At the DFT (PBEsol) level, CoNiC₂ (Amm2) (using the CoNiB₂ cell parameters) shows a density of states within about 0.2 eV of the Fermi level of 0.663 states/eV per atom and a mean Fermi velocity of 2.564 10⁵ m/s.
According to r²SCAN+rVV10, FeBi₂F₈ (C2/m) has a net moment of 0.36 μB/atom.